| Crystal | Case | Method | Remark | Result |
|---|---|---|---|---|
| β-Si3N4(0001) with 6.0 NH2 and 6.0 NH per nm² | band of the antisymmetric N-H stretch of NH2 bonded to Si (one mode per cell) at the reacting site after the step Ru(dmbd)(CO)3 → Ru(dmbd)(CO)2* + CO (dmbd = 2,3-dimethylbutadiene), 1.5 nm² cell | r2SCAN+rVV10 | the product may have lower forms | average length of the stretching bonds 1.014 Å; Cartesian harmonic force constant k coupling the two atoms along their bond 41.1 eV/Å² |
| p(2×2)-O on Ru(0001) at a quarter monolayer in hcp hollows | band of the antisymmetric N-C stretch of CH3 bonded to N (mixed with the rock of CH3 bonded to N; the lower in wavenumber of 2 such; 2 modes per cell) at the reacting site after the step Ti(NMe2)4 → Ti(NMe2)3* + NMe2*, 1.0 nm² cell | r2SCAN+rVV10 | the product may have lower forms | average length of the stretching bonds 1.465 Å; Cartesian harmonic force constant k coupling the two atoms along their bond 18.1 eV/Å²; contribution of the assigned motion to the band 46 % |
| α-cristobalite SiO2(101) with 4.9 single silanols per nm² | band of the antisymmetric C-H stretch of CH3 bonded to Si (6 modes per cell) at the reacting site before the step O-SiMe3* + Si2Cl6 → O-Si(SiCl3)Cl2* + SiMe3Cl (earlier: SiMe3(NMe2) binds at O-H and loses NMe2 as HNMe2; SiCl3 = trichlorosilyl), 1.6 nm² cell | rev-vdW-DF2 | - | average length of the stretching bonds 1.103 Å |
| bare Ir(111) surface | band of the Zn-C stretch of CH2 bonded to C and Zn (one mode per cell) at the reacting site before the step ZnEt* → Zn* + Et* (earlier: ZnEt2 dissociates at its bond to Et), 1.0 nm² cell | DFT (PBEsol) | - | average length of the stretching bonds 1.950 Å |